First-principles data

Task: estimate the r2SCAN result for MgCdO2 in R3m, rhombohedral.
Answer: bulk/shear modulus ratio 3.71, speed of sound (longitudinal) 5.48 km s⁻¹, transverse sound velocity 2.44 km s⁻¹, average sound velocity 2.76 km s⁻¹, Debye temperature θ_D 341 K and κ_L,min 1.0 W m⁻¹ K⁻¹

Task: estimate the r2SCAN result for Li2CuHfO4 in I-4m2, tetragonal.
Answer: effective hole mass parallel to the ab plane 3.7 m0 and m_h* along c 4.3 m0

Task: estimate the r2SCAN result for CaY2PdO6 in P21/c.
Answer: splitting of the top two valence bands 0.16 eV

Q: What does r²SCAN+rVV10 give for CsAm2Cl8 in C2/m, monoclinic?
A: The plasma frequency ω_p is 0.51 eV, the root-mean-square Fermi velocity is 0.67 ×10⁵ m/s, the ρλ is 139 ×10⁻¹⁶ Ω m², the lowest free-carrier plasma energy is 0.43 eV, the ω_p,max is 0.58 eV and the ρλ product along the best axis is 111 ×10⁻¹⁶ Ω m².